{"compound": "amorphous InGaZnO4", "system": "Ga atom (bonded to 4 O; 3.92 Å from the defect) at interstitial H (charge -1; as a hydroxyl; nearest metals Zn at 2.3 Å, Ga at 2.5 Å, Zn at 2.8 Å, Ga at 2.9 Å and Ga at 3.2 Å)", "method": "HSE06 on r2SCAN geometries", "remark": "such values missed their lab check; a learned potential made the glass; it may ionize in a larger cell; metals trap two of the electrons, and in HSE06 such forms are almost never as stable as charge +1; includes a lasting rearrangement of the glass", "C_Q(⁷¹Ga) [MHz]": 20.9}